DFT-r2SCAN predicts that iridium-193 Mössbauer spectra of IrRh5Fe6 (Immm, No. 71) has a quadrupole splitting (Ir) of -0.11 mm/s.
DFT-r2SCAN gives iridium-193 Mössbauer spectra of IrNiSc2 (P4/mmm, No. 123) a quadrupole splitting (Ir) of -1.15 mm/s, a field gradient Vzz (Ir) of -7.48 ×10²¹ V/m² and a field gradient's asymmetry (Ir) of 0.00.
DFT-r2SCAN gives gold-197 Mössbauer spectra of Au2Sr6S (Pnnm, No. 58) a quadrupole splitting (Au) of 0.57 mm/s, a field gradient Vzz (Au) of 5.26 ×10²¹ V/m² and a field gradient's asymmetry (Au) of 0.29.
DFT-r2SCAN predicts that gold-197 Mössbauer spectra of Al2AuFe (P4/mmm, No. 123) has a quadrupole splitting (Au) of -1.16 mm/s, a field gradient Vzz (Au) of -10.9 ×10²¹ V/m² and a field gradient's asymmetry (Au) of 0.00.
DFT-r2SCAN predicts that the 193Ir Mössbauer spectrum of IrAu8 (I4/mmm) has a quadrupole splitting (Ir) of 0.43 mm/s, a field gradient Vzz (Ir) of 2.79 ×10²¹ V/m² and a field gradient's asymmetry (Ir) of 0.00.
DFT-r2SCAN predicts that iridium-193 Mössbauer spectra of IrRhCo2Ti2Si2 (P-4m2, No. 115) has a quadrupole splitting (Ir) of -0.02 mm/s, a field gradient Vzz (Ir) of -0.157 ×10²¹ V/m² and a field gradient's asymmetry (Ir) of 0.00.
DFT-r2SCAN predicts that iridium-193 Mössbauer spectra of Ir2RuScB (P4/mmm, No. 123) has a quadrupole splitting (Ir) of -2.66 mm/s, a field gradient Vzz (Ir) of -15.8 ×10²¹ V/m² and a field gradient's asymmetry (Ir) of 0.76.
r²SCAN+rVV10 gives the 197Au Mössbauer spectrum of RbAuS (Cmcm) a quadrupole splitting (Au) of -5.83 mm/s, a field gradient Vzz (Au) of -55.0 ×10²¹ V/m² and a field gradient's asymmetry (Au) of 0.07.
DFT-r2SCAN gives gold-197 Mössbauer spectra of Zn6AuIr5 (Immm, No. 71) a quadrupole splitting (Au) of -0.57 mm/s, a field gradient Vzz (Au) of -4.78 ×10²¹ V/m² and a field gradient's asymmetry (Au) of 0.87.
DFT-r2SCAN gives gold-197 Mössbauer spectra of AuCrY2C (P4/mmm, No. 123) a quadrupole splitting (Au) of 1.77 mm/s, a field gradient Vzz (Au) of 16.7 ×10²¹ V/m² and a field gradient's asymmetry (Au) of 0.00.
DFT-r2SCAN gives iridium-193 Mössbauer spectra of GaZn5Ir2 (Immm, No. 71) a quadrupole splitting (Ir) of -1.89 mm/s, a field gradient Vzz (Ir) of -11.9 ×10²¹ V/m² and a field gradient's asymmetry (Ir) of 0.40.
DFT-r2SCAN gives gold-197 Mössbauer spectra of Au2Cu3La2 (C2/m, No. 12) a quadrupole splitting (Au) of 2.87 mm/s, a field gradient Vzz (Au) of 25.4 ×10²¹ V/m² and a field gradient's asymmetry (Au) of 0.64.
DFT-r2SCAN predicts that iridium-193 Mössbauer spectra of IrMgBa2O6 (Fm-3m, No. 225) has a quadrupole splitting (Ir) of 0.02 mm/s, a field gradient Vzz (Ir) of 0.162 ×10²¹ V/m² and a field gradient's asymmetry (Ir) of 0.00.
DFT-r2SCAN predicts that gold-197 Mössbauer spectra of AuNi3La2Ge4 (P-4m2, No. 115) has a quadrupole splitting (Au) of -0.46 mm/s, a field gradient Vzz (Au) of -4.37 ×10²¹ V/m² and a field gradient's asymmetry (Au) of 0.00.
DFT-r2SCAN predicts that iridium-193 Mössbauer spectra of GaIrBa6 (Pm, No. 6) has a quadrupole splitting (Ir) of 4.97 mm/s, a field gradient Vzz (Ir) of 31.7 ×10²¹ V/m² and a field gradient's asymmetry (Ir) of 0.34.
DFT-r2SCAN gives gold-197 Mössbauer spectra of In2Au2Sc3 (Cmmm, No. 65) a quadrupole splitting (Au) of 3.76 mm/s, a field gradient Vzz (Au) of 35.4 ×10²¹ V/m² and a field gradient's asymmetry (Au) of 0.13.